DFT results

Formula & Case & Theory & Average DOS within approximately ±0.2 eV of the Fermi level [states/eV per atom] \\
\hline
fluorite-type PtSn2(1 1 1) slab & 11.3 Å slab & DFT (LDA) & 0.410 \\